Simulation summary

1. the reaction HCOOH* → HCOO* + H* on Ru(0001) precovered with 1.3 hfac per nm², 1.59 nm² cell, hfac: hexafluoroacetylacetonate: harmonic transition-state theory on rev-vdW-DF2 (remark: this method missed its lab check on clean surfaces' barriers) log10 of the reverse rate coefficient in s⁻¹ per surface site at 300 °C, for unit coverages of the reacting species 1.8
2. reaction cyclo[C(CH3)(NCH3)N(CH3)Si]* → SiC(CH3)(NCH3)2* on Ni/Si-terminated NiSi(010) (axes b < a < c): harmonic transition-state theory on r2SCAN+rVV10//rev-vdW-DF2 (remark: the same calculation in rev-vdW-DF2 missed its lab check on barriers; the surface itself rearranges; a pose that displaces a surface atom is lower; the barrier may be far too high, as the path may not begin at the reactant's lowest pose) log10 kb(300 °C) in s⁻¹, backward reaction 7.1
3. Hf(NH3)Br2(a) → Hf(NH3)Br(a) + Br(a) on HfN(100)-Hf/N: harmonic transition-state theory on rev-vdW-DF2 (remark: this method missed its lab check on barriers; a lower minimum than the products' lies just after the saddle) log10 of the reverse rate coefficient in s⁻¹ per surface site at 300 °C, for unit coverages of the reacting species 11.9
4. reaction cyclo[CCCHCHCHCH]* → CHCHCHCCCH* on Si-terminated hexagonal MoSi2(10-11): harmonic transition-state theory on r2SCAN+rVV10//rev-vdW-DF2 (remark: the same calculation in rev-vdW-DF2 missed its lab check on barriers) log10 kb(300 °C) in s⁻¹, backward reaction 2.0
5. reaction SiH3CH3* → SiH2CH3* + H* on Co/Si-terminated CoSi(100) precovered with 1.9 (Cp) per nm², surface cell area 1.56 nm²: harmonic transition-state theory on optB88-vdW//rev-vdW-DF2 (remark: the same calculation in rev-vdW-DF2 missed its lab check on clean surfaces' barriers) log10 of the reverse rate coefficient in s⁻¹ per surface site at 300 °C, for unit coverages of the reacting species 9.2, decadic logarithm of the reactive sticking coefficient at 300 °C in the absence of blocking by the layer 0.0
6. surface reaction Rh(CH3)(PF3)2_ads → Rh(PF3)2_ads + CH3_ads over Rh(100): harmonic transition-state theory on optB88-vdW//rev-vdW-DF2 (remark: the same calculation in rev-vdW-DF2 missed its lab check on barriers; a ligand is bound by another atom than usual; the barrier may be far too high, as the path may not begin at the reactant's lowest pose) log10 of the reverse rate coefficient in s⁻¹ per surface site at 300 °C, for unit coverages of the reacting species 9.8
7. reaction AlCpI2* → AlCpI* + I* on Al/Cu-terminated θ-CuAl2(101): harmonic transition-state theory on rev-vdW-DF2 (remark: this method missed its lab check on barriers; a lower minimum than the products' lies just after the saddle) log10 of the reverse rate coefficient in s⁻¹ per surface site at 300 °C, for unit coverages of the reacting species 12.7
8. reaction Zr(cyclo[CCHCHCHCH])(Cp)* → Zr(Cp)* + cyclo[CCHCHCHCH]* on Al-terminated D023-ZrAl3(110): harmonic transition-state theory on rev-vdW-DF2 (remark: this method missed its lab check on barriers) log10 of the reverse rate coefficient in s⁻¹ per surface site at 300 °C, for unit coverages of the reacting species 5.9
9. dissociation of SiBr4* into SiBr3* and Br* on the Si-terminated Mo3Si(110) surface precovered with 11.8 Si atoms/nm², surface cell area 1.35 nm²: harmonic transition-state theory on RPBE//rev-vdW-DF2 (remark: the surface itself rearranges; the saddle is mainly another motion than the bond's breaking) log10 of the reverse rate coefficient in s⁻¹ per surface site at 300 °C, for unit coverages of the reacting species -0.2
10. the reaction MoBr4* + Si* → MoBr3* + SiBr* on Si-terminated Mo5Si3(110): harmonic transition-state theory on optB88-vdW//rev-vdW-DF2 (remark: the same calculation in rev-vdW-DF2 missed its lab check on barriers; only an estimate, as no saddle converged) log10 of the reverse rate coefficient in s⁻¹ per surface site at 300 °C, for unit coverages of the reacting species -3.2
11. the reaction TaF5* → TaF4* + F* on Si-terminated TaSi2(10-12) precovered with 15.7 Si per nm², 1.53 nm² cell: harmonic transition-state theory on RPBE//rev-vdW-DF2 (remark: the surface itself rearranges; the layer rearranges into a lower form than its reference; the layer has a lower arrangement that the search missed; the layer is metastable) log10 of the reverse rate coefficient in s⁻¹ per surface site at 300 °C, for unit coverages of the reacting species 9.5
12. elementary step CH3CH(CH3)OH* + * → CH3CH(CH3)O* + H* on Pt(111): harmonic transition-state theory on RPBE//rev-vdW-DF2 log10 of the reverse rate coefficient in s⁻¹ per surface site at 300 °C, for unit coverages of the reacting species 11.6, common logarithm of the reaction probability per molecule striking the surface from the gas at 300 °C -13.1